formula; system; method; remark; energy per metal atom referenced to the bulk phase of the metal [eV]; binding energy per atom relative to free atoms (positive = bound) [eV]
Mo_3 cluster on OH/H-terminated Si(100)-(2×1) (one OH and one H per dimer, all OH on the same side of the dimer row); lowest form found, including any reaction with the surface; rev-vdW-DF2; "the same calculation in r2SCAN+rVV10 missed its lab check; an atom lies within the surface; it reacts with the surface, and a lower structure may well be missing"; 2.04; 4.72